DFT results

At the r2SCAN+rVV10 level, a Zn dopant on a Tl site (site 2 of 2) in thallium(I) oxide (R-3m, rhombohedral) (1 in 16) shows a lattice constant a of 3.467 Å, a lattice constant c of 38.70 Å, a mean distance from the doped site to its 3 nearest neighbours of 1.913 Å and a change in volume per atom of -0.805 %. At the MACE-MPA-0 (machine-learned potential) level, a neutral Cu antisite on the Al site in Y2Cu7Al (P-4m2, tetragonal) (40-atom cell, from the pure elements) shows a formation energy of 0.81 eV.